r2SCAN run on Mg₁₄MnSn (Amm2) finished: Vzz(Mn) = 1.60 ×10²¹ V/m², asymmetry parameter of the electric field gradient at Mn = 0.00, Mn NQCC (absolute value) = 12.7 MHz, maximum manganese nuclear quadrupole resonance (NQR) frequency = 3.82 MHz, Vzz(Sn) = 2.76 ×10²¹ V/m², asymmetry parameter of the electric field gradient at Sn = 0.45
r2SCAN run on Nb₂MoB₂ (P4/mbm) finished: Vzz(Nb) = 2.25 ×10²¹ V/m², asymmetry parameter of the electric field gradient at Nb = 0.80, Nb NQCC (absolute value) = 17.4 MHz, maximum niobium nuclear quadrupole resonance (NQR) frequency = 2.74 MHz, Vzz(Mo) = 2.82 ×10²¹ V/m², asymmetry parameter of the electric field gradient at Mo = 0.00